gaseous HfCl4(NCMe)⁺, doublet, cation of: (acetonitrile)tetrachlorohafnium by ωB97X-D3(BJ) → maximum Cl-Hf-N angle 147 °
an O vacancy near the interface of amorphous SiO2 on amorphous InGaZnO4 (model 2), 0.5 Å into the amorphous InGaZnO4 from interface 1, at a site bonded to 1 In + 1 Si + 1 Zn, Fermi level at the VBM of amorphous InGaZnO4, against O2 molecules by r2SCAN (remark: one site in one model; includes a wider rearrangement of the stack; not converged with the cell's size; a lower structure may be missing; not checked against measurements) → E^f (q = +2) 1.22 eV
InGaZnO4 [P2/m], Nb on Ga's site, with its cations ordered, in its lowest form at each charge by DD-r2SCAN (remark: not checked against measurements) → relaxation volume ΔV_rel of the +2 charge state, Fermi energy at the valence band edge 12.0 Å³, relaxation volume ΔV_rel of the +2 charge state, Fermi energy at the conduction band edge 19.3 Å³, biaxial strain coefficient of the formation energy ((001) plane, tensile strain positive) in charge state +2, Fermi energy at the valence-band maximum 96 meV/%, rate of change of formation energy with axial tensile strain, stress applied along [100] only, charge +2, electron chemical potential at the valence band maximum 13 meV/%
decomposition of surface-bound CH3CH2CH2C to surface-bound CH3CH2CHC and hydrogen adatom on Mo(110) by optB88-vdW//rev-vdW-DF2 (remark: the same calculation in rev-vdW-DF2 missed its lab check) → forward activation barrier from the adsorbed reactant 0.43 eV
amorphous indium zinc oxide with an atomic In:Zn ratio of 1:1, In atom (bonded to 6 O; 3.82 Å from the defect) at an O vacancy holding two H (charge 0; as two H on metals; the missing O was bonded to 4 In; nearest metals In at 2.1 Å, In at 2.2 Å, In at 2.2 Å, In at 2.3 Å and Zn at 3.5 Å) by r2SCAN (remark: such values missed their lab check, which had only other elements; a learned potential made the glass) → ¹¹⁵In quadrupole coupling C_Q (eQV_zz/h) 135 MHz, electric field gradient asymmetry parameter 0.69
neutral Mn atom interacting with a neutral Ba atom in vacuum, lowest state found, φ defined by V(r) = (Z_1Z_2e²/4πε_0r)φ(r) by scalar-relativistic r2SCAN (remark: not checked against measurements) → φ(r = 0.3 Å) 0.128, φ(r = 0.35 Å) 0.101, φ(r = 0.4 Å) 0.0808, φ(r = 0.45 Å) 0.0649, φ(r = 0.5 Å) 0.0516, φ(r = 0.6 Å) 0.0333
decomposition of surface-bound RuO(OH) to RuO2* and H* on Ru/Si-terminated CsCl-type RuSi (110) by harmonic transition-state theory on RPBE//rev-vdW-DF2 → 200 °C forward rate constant, log10(k/s⁻¹) 2.5, 300 °C forward rate constant, log10(k/s⁻¹) 4.4, 400 °C forward rate constant, log10(k/s⁻¹) 5.6
gas-phase reaction Sc(Me-amd)Cp2 → ScCp2 + Me-amd, Me-amd: N,N'-dimethylacetamidinate by a collision-limit estimate on CCSD(T)//PBE0-D3(BJ) with Lindemann falloff (remark: not checked against measurements; the program warned about an electronic state) → upper bound on the rate constant as log10(k/s⁻¹), 300 °C, 100 Pa N2 -23.0
amorphous Al2O3 with 7.2 OH per nm², reaction O-H* + WF6 → O-WF5* + HF at a full inhibitor layer of bis(dimethylamino)dimethylsilane (bound by SiMe2(NMe2)2 + H* → SiC4H12N* + C2H7N; 1.8 per nm²), less one molecule per cell,, 1.11 nm² cell by HSE06-D3(BJ)//r2SCAN+rVV10 (remark: not checked against measurements; one patch of a glass that a learned potential made; the slab has a lower form) → transition-state energy relative to the separated reactants -0.30 eV, Ea from the adsorbed state 0.75 eV, TS energy on the inhibited surface relative to that on the uninhibited surface, each at its best site 0.40 eV
amorphous indium gallium oxide with an atomic In:Ga ratio of 1:2, In atom (neighbours O at 2.06, 2.10, 2.18, 2.23, 2.32 and 2.33 Å; nearest metal Ga at 2.98 Å; 5.95 Å from the defect) at an O vacancy (charge +1; the missing O was bonded to 4 Ga; nearest metals Ga at 1.9 Å, Ga at 2.3 Å, Ga at 2.3 Å, Ga at 2.4 Å and Ga at 3.2 Å) by LAK on r2SCAN geometries (remark: not checked against measurements; a learned potential made the glass; the isotropic part lacks core polarization; this form is never the stable one in HSE06) → A_iso(¹¹⁵In) 16.6 MHz, weakest principal hyperfine coupling to the indium-115 nucleus 13.8 MHz, second-strongest principal hyperfine coupling to the indium-115 nucleus 14.5 MHz, principal hyperfine parameter Aii of ¹¹⁵In (largest in magnitude) 21.7 MHz
a-In–Ga–Zn–O with cation ratio In:Ga:Zn = 2:2:1, O atom (bonded to 2 In and 1 Ga at 1.85 to 2.19 Å), pristine, quenched model 2 by r2SCAN with semicore states (remark: such values missed their lab check; a learned potential made the glass) → ¹⁷O quadrupole coupling C_Q (eQV_zz/h) 3.15 MHz
CHCHCHCHCH adsorbed on CoSi(100) exposing both Co and Si atoms by rev-vdW-DF2 → shortest C-Si distance (adsorbate C, surface Si) 1.88 Å, shortest C-Co distance (adsorbate C, surface Co) 2.08 Å, longest carbon-carbon bond length in the adsorbate 1.42 Å
ZrCp(NMe2)3 adsorbed on bare Rh(111), coverage 1.01 per nm², intact by r2SCAN+rVV10 (remark: this method missed its lab check) → energy of adsorption, negative when adsorption is favorable -3.80 eV
the gas-phase dissociative electron attachment e⁻ + InH2Et → InH2⁻ + C2H5 by CCSD(T)//ωB97X-D3(BJ) (remark: not checked against measurements) → thermodynamic threshold energy at 0 K 1.12 eV
the gas-phase oxidative addition Ir(CH2CHCH2)(CO)2 + SiH2Cl2 → Ir(CH2CHCH2)(SiH2Cl)Cl(CO)2 by ωB97M-V//ωB97X-D3(BJ) (remark: this method missed its lab check on transition metals' reaction enthalpies) → enthalpy of reaction at 298 K -37.2 kJ mol⁻¹, Gibbs free energy of reaction at 100 °C and 1 bar 29.9 kJ mol⁻¹, Gibbs free energy of reaction at 200 °C and 1 bar 48.1 kJ mol⁻¹, Gibbs free energy of reaction at 300 °C and 1 bar 66.3 kJ mol⁻¹, Gibbs free energy of reaction at 400 °C and 1 bar 84.3 kJ mol⁻¹
wet-etch step in which HF in water breaks the Si-O bond of the SiO2 cluster model Si(OH)3-OSiH3, 1 further explicit water, etchant at 1 mol/L, associative path by ωB97M-V/SMD//B3LYP-D4 (remark: this method missed its lab check) → reactant complex (RC) electronic energy relative to infinitely separated reactants -25.7 kJ mol⁻¹, TS1 electronic energy relative to infinitely separated reactants (Si-F bond forming, 2 H transfers) 16.4 kJ mol⁻¹, electronic energy of the first intermediate (adduct) relative to the separated reactants -36.2 kJ mol⁻¹, ΔE(TS2, 2 H transfers) relative to separated reactants 4.2 kJ mol⁻¹, ΔE_elec of INT2 (adduct) vs. separated reactants -20.6 kJ mol⁻¹, electronic energy of TS3 (Si-O bond cleavage) relative to the separated reactants -19.8 kJ mol⁻¹